First-principles data

[PBEsol] Sn5Ge3Si4 (space group P1), neutral Si vacancy (next to 2 Si and 2 Sn), 24 atoms per supercell, pure elements as reference (remark: doubtful): E_f = 1.12 eV
[r²SCAN+D3(BJ)] Y2ScZr3N6 (space group C2/m), neutral N self-interstitial, 36 atoms per supercell, pure elements as reference: E_f = 2.59 eV
[r2SCAN] YZrAs (space group I4/mmm), neutral Y self-interstitial, 30 atoms per supercell, pure elements as reference: E_f = 5.12 eV
[rev-vdW-DF2] TaWS2Se2 (space group P3m1), neutral antisite S on the W sublattice, 24 atoms per supercell, pure elements as reference: E_f = 5.23 eV
[r²SCAN+rVV10] Ti3Pt2NiSi3 (space group Imm2), neutral antisite Ti on the Pt sublattice, 36 atoms per supercell, pure elements as reference: E_f = 4.87 eV
[r²SCAN+D3(BJ)] BaPbSn2O6 (space group Pmm2), neutral Ba self-interstitial, 40 atoms per supercell, pure elements as reference (remark: doubtful: it includes the strain energy of another functional's geometry): E_f = 5.03 eV
[PBEsol] Mo6PtGa (space group Pm-3), neutral antisite Mo on the Ga sublattice, 32 atoms per supercell, pure elements as reference: E_f = 1.43 eV
[r²SCAN+D4] GaAl3As4 (space group Cm), neutral Al-on-As antisite (site 1 of 8), 32-atom cell, from the pure elements (remark: doubtful): E_f = 3.93 eV
[MACE-MPA-0 (machine-learned potential)] ordered Ge0.5Si0.5O2 (space group P2221), neutral O vacancy (next to 2 Si), 24 atoms per supercell, pure elements as reference: E_f = 5.85 eV
[PBEsol] Pb7S2Se2Te3 (space group C2/m), neutral Te vacancy (site 2 of 2), 42 atoms per supercell, pure elements as reference: E_f = 2.01 eV
[HSE06] Ba2SrPd4Sn3 (space group P-4m2), neutral Pd vacancy (site 2 of 3), 30 atoms per supercell, pure elements as reference (remark: doubtful: it includes the strain energy of another functional's geometry): E_f = 1.61 eV
[PBEsol] Nb3CN2 (space group R32), neutral Nb vacancy (site 1 of 2), 48 atoms per supercell, pure elements as reference: E_f = 3.68 eV
[PET-OMAD-S (machine-learned potential)] face-centered cubic Zr, neutral B in an interstitial position, 27 atoms per supercell, pure elements as reference: E_f = -0.33 eV
[HSE06] La2CoNiN (space group P4/mmm), neutral Ni vacancy, 30-atom cell, from the pure elements (remark: doubtful: it includes the strain energy of another functional's geometry): E_f = 0.13 eV
[PET-MAD-S 1.6 (machine-learned potential)] Sc2Zr2BiAs (space group I4mm), neutral Sc vacancy (9-fold site), 30-atom cell, from the pure elements: E_f = 2.01 eV
[optB88-vdW] Mg3YCu8 (space group P1), neutral antisite Mg on the Cu sublattice (site 1 of 4), 36 atoms per supercell, pure elements as reference (remark: doubtful: it includes the strain energy of another functional's geometry): E_f = 0.78 eV
[LDA] Ga5Al3As6Sb2 (space group Pm), neutral Al-on-Sb antisite (next to 1 Al and 3 Ga), 32-atom cell, from the pure elements (remark: doubtful: it includes the strain energy of another functional's geometry): E_f = 1.73 eV
[r²SCAN-L] Ta4WRu3 (space group I4/mmm), neutral Ta vacancy, 32-atom cell, from the pure elements (remark: doubtful: it includes the strain energy of another functional's geometry): E_f = 1.53 eV
[r²SCAN+SOC] Sr2Rh4AgSn3 (space group P-4m2), neutral Sn vacancy (4-fold site), 30 atoms per supercell, pure elements as reference (remark: doubtful: it includes the strain energy of another functional's geometry): E_f = 2.84 eV
[r2SCAN] IrPt7 (space group Fm-3m), neutral H in an interstitial position, Ir-rich limit, 32-atom supercell: E_f = 0.60 eV
[MACE-MPA-0 (machine-learned potential)] Y3IrPd2Al3 (space group P31m), neutral antisite Y on the Al sublattice, 27 atoms per supercell, pure elements as reference: E_f = 1.03 eV
[SevenNet-l3i5 (machine-learned potential)] Mg3Ni2Ga (space group Fd-3m), neutral Ga vacancy, 24 atoms per supercell, pure elements as reference: E_f = 2.31 eV
[PBEsol] RhPdCuAl (space group F-43m), neutral Cu-on-Al antisite, 32-atom cell, from the pure elements: E_f = 2.56 eV
[r2SCAN] Pd7In3 (space group C2/m), neutral antisite Pd on the In sublattice (next to 12 Pd), Pd-rich limit, 30-atom supercell: E_f = -0.02 eV
[PBEsol] Pb3Hf2SnO9 (space group P3m1), neutral Hf vacancy (site 1 of 2), 30 atoms per supercell, pure elements as reference: E_f = 15.72 eV
[HSE06] Nb5Ru3 (space group P4/mmm), neutral antisite Nb on the Ru sublattice (site 1 of 2), Ru-rich limit, 32-atom supercell (remark: doubtful: it includes the strain energy of another functional's geometry): E_f = 0.09 eV
[r²SCAN+rVV10] CaTa2O6 (space group C2/m), neutral Ca vacancy, 36-atom cell, from the pure elements: E_f = 12.29 eV
[PBEsol+D3(BJ)] MgCdZn2O4 (space group R3m), neutral Cd vacancy, 32-atom cell, from the pure elements (remark: doubtful: it includes the strain energy of another functional's geometry): E_f = 5.42 eV
[PBEsol] Hf3Ta2NbC6 (space group P-3m1), neutral antisite Ta on the Hf sublattice (site 2 of 2), 36 atoms per supercell, pure elements as reference: E_f = 0.72 eV
[MACE-MPA-0 (machine-learned potential)] Pt2CuZn (space group P4/mmm), neutral antisite Zn on the Pt sublattice, 32 atoms per supercell, pure elements as reference: E_f = 0.05 eV
[r2SCAN] MgZn6O7 (space group Imm2), neutral O vacancy (site 1 of 4), 28-atom cell, from the pure elements: E_f = 5.13 eV
[HSE06] In4Al2N5As (space group Cm), neutral antisite As on the In sublattice (site 3 of 4), 36 atoms per supercell, pure elements as reference (remark: doubtful: it includes the strain energy of another functional's geometry): E_f = 2.04 eV